Calculated properties

With DFT (r2SCAN), we obtain for Cd4BeSe2Te3 in Cm, no. 8 a mean atomic volume of 29.8 Å³ per atom.

Calculations on TiHfSi2Ge2 in P2, no. 3 with DFT (PBE) yield a mean atomic volume of 16.3 Å³ per atom.

Calculations on ordered Cd0.75Hg0.25Te in Cm, no. 8 with Stillinger-Weber (force field) yield a mean atomic volume of 33.9 Å³ per atom.

With EAM (force field), we obtain for AuAg3 in R-3m a mean atomic volume of 16.9 Å³ per atom.

With r2SCAN+D3(BJ), we obtain for YTaSe6 in Pm a mean atomic volume of 23.5 Å³ per atom.

Calculations on WMoP2O10 in P4mm, no. 99 with PET-OMat-S (machine-learned potential) yield a mean atomic volume of 12.1 Å³ per atom.

Calculations on Cd2Zn2Te3Se in R3m with DFT-LDA yield a mean atomic volume of 28.6 Å³ per atom.

Calculations on Al4ScYN6 in Cm, no. 8 with PET-OMAD-S (machine-learned potential) yield a mean atomic volume of 11.9 Å³ per atom.